Task: estimate the SevenNet-l3i5 (machine-learned potential) result for the (001) surface of Ga₂GeO₅ (space group Cmcm, No. 63) (film 14.4 angstroms in thickness).
Answer: specific surface energy 0.98 J/m²

Task: estimate the HSE result for the (100) surface of YWN₃ (space group Ama2, No. 40) (film 5.6 angstroms in thickness).
Answer: calculated direct band gap 2.663 eV

Task: estimate the HSE result for the (010) surface of ordered In₀.₅Ga₀.₅P (space group Pmc2₁, No. 26) (film 13.9 angstroms in thickness).
Answer: CBM depth below vacuum 3.65 eV

Q: What does r²SCAN give for Fe₅CoNi₄ (space group P4/mmm, No. 123)?
A: The ΔHf is -0.08 eV atom⁻¹.

Q: What does optB88-vdW give for a Bi-for-Sb substitution (4-fold site) in BaPd₂Sb₂ (space group P4/nmm, No. 129) (1-in-12 replacement)?
A: The N(E) within ~0.4 eV of EF is 0.517 states/eV per atom.

Q: What does vdW-DF3-opt2 give for a Zn-for-Sn substitution in Cu₅Sn (space group F4̄3m, No. 216) (1-in-4 replacement)?
A: The N(E) within ~0.4 eV of EF is 0.380 states/eV per atom.

Task: estimate the r²SCAN result for HfPt₂Ni (space group P4/mmm, No. 123).
Answer: N(E) within ~0.4 eV of EF 0.233 states/eV per atom

Task: estimate the HSE result for the (101) surface of Mg4NbPd5 (space group P4/mmm) (8.7 Å film).
Answer: N(E) within ~0.2 eV of EF 0.397 states/eV per atom

Q: What does GGA-PBEsol give for a slab model of the (101̄0) surface of Li₃LaAs₂ (≈11 Å thick, Li → Na substitution at the outermost Li sites)?
A: The ionisation energy is 3.04 eV.

Q: What does MACE-MPA-0+D3(BJ) (machine-learned potential) give for a P-for-N substitution (site 1 of 6) in Sc₄InAlN₆ (space group P3m1, No. 156) (1-in-24 replacement)?
A: The substitution energy E_sub is 3.50 eV.

Q: What does r²SCAN give for Sc₃Au₂Ga₄ (space group C2/m, No. 12)?
A: The N(E) within ~0.2 eV of EF is 0.465 states/eV per atom.

Q: What does r²SCAN give for a Sc-for-W substitution in hexagonal tungsten trioxide (space group P6/mmm, No. 191) (1-in-6 replacement)?
A: The total magnetization of the cell is 3 μ_B and the largest local magnetic moment (spin contribution) is 0.287 μ_B.

Task: estimate the HSE result for the (110) surface of MgWRh2 (space group P4/mmm) (6.1 Å film).
Answer: calculated energy gap 0.00 eV

Task: estimate the r²SCAN result for a neutral Ni vacancy (site 2 of 3) in Y2Ni4CuAs3 (space group P-4m2) (30-atom cell).
Answer: average outward relaxation of the first-neighbor shell around the defect -0.025 angstrom and maximum host-atom displacement Δr_max 0.045 angstrom

Q: What does HSE give for the (100) surface of In₂AlAs₂Sb (space group I4̄m2, No. 119) (film 4.3 angstroms in thickness)?
A: The mean nearest-neighbour distance is 2.541 angstrom, the slab thickness between the outermost nuclei is 3.914 angstrom and the minimum distance between any two atoms is 2.388 angstrom.

Task: estimate the PET-OMat-S (machine-learned potential) result for MnNiZn₆ (space group P4/mmm, No. 123).
Answer: incompressibility 57 GPa

Q: What does rVV10 give for P substituting for As (next to 3 Ga and 1 In) in InGaAs2 (space group Pmm2) (1 in 12) (remark: doubtful: it includes the strain energy of another functional's geometry)?
A: The substitution energy E_sub is -0.06 eV.

Task: estimate the HSE result for β-germanium nitride.
Answer: calculated largest eigenvalue gap in the neighborhood of the Fermi level 3.703 eV and calculated energy separation between the highest filled and lowest empty states 3.703 eV

Q: What does HSE give for the (110) surface of NiSn₆Bi (space group C2/m, No. 12) (film 10.3 angstroms in thickness)?
A: The WF is 4.23 eV.

Q: What does PET-OMat-S (machine-learned potential) give for molybdenum trioxide (space group P4/nmm, No. 129)?
A: The single-crystal elastic constant C44 is 38.46 GPa, the Poisson's ratio (Hill) is 0.207, the longitudinal wave speed cL in a polycrystal is 6.360 km/s, the polycrystalline transverse sound velocity is 3.867 km/s and the Debye temperature (elastic) is 520.5 K.
Experimentally, MoO3 (Pnma) has a Debye temperature of 340 K (calorimetric, specific heat).

Q: What does HSE give for a neutral Ta-on-P antisite (site 2 of 2) in ordered Ta₀.₅Nb₀.₅P (space group Pc, No. 7) (32-atom host supercell)?
A: The calculated energy separation between the highest filled and lowest empty states is 0.000 eV.

Task: estimate the HSE result for a F-for-O substitution (2-fold site) in GdSeO₃Cl (space group Pnma, No. 62) (1-in-12 replacement).
Answer: calculated energy separation between the highest filled and lowest empty states 2.319 eV, total magnetization of the cell 27 μ_B and largest local magnetic moment (spin contribution) 6.931 μ_B

Task: estimate the DFT-LDA result for the (100) surface of HgZn2S3 (space group Imm2) (3.9 Å film).
Answer: CBM depth below vacuum 3.98 eV

Task: estimate the r²SCAN result for the (112̄0) surface of InAlAsSb (space group R3m, No. 160) (film 10.8 angstroms in thickness).
Answer: CBM depth below vacuum 4.09 eV